DFT results

We ran hybrid DFT (HSE06) on an O atom (bonded to 4 Al at 1.84 to 1.90 Å; 4.4 Å from the defect's centre; 3.5 Å into the amorphous Al2O3 from the interface) at an O vacancy (charge +2; 5.1 Å into the amorphous Al2O3 from the interface) in a stack of a-HfO<sub>2</sub> on a-Al<sub>2</sub>O<sub>3</sub> (remark: one small model of the interface; includes a wider rearrangement of the stack) and found that its O IAO charge (ground state) is -0.86 e.
We ran r2SCAN+rVV10 on one Si atom on free-standing graphene with a trivacancy (remark: barely checked against measurements) and found that its energy released on binding the free atom at its most stable site is 8.07 eV and its lowest-energy-site energy relative to adsorption on the pristine layer is -7.50 eV.